We ran harmonic transition-state theory on RPBE//rev-vdW-DF2 on the reaction Hf(CH3O)(MeCp)2N* + H* → Hf(MeCp)2N* + CH3OH* on Hf/N-terminated HfN(100) (remark: a much lower path may exist) and found that its log10 of the forward rate constant in s⁻¹ (200 °C, per site at unit coverages) is -21.5, its log10 of the forward rate constant in s⁻¹ (300 °C, per site at unit coverages) is -15.5 and its log10 of the forward rate constant in s⁻¹ (400 °C, per site at unit coverages) is -11.3.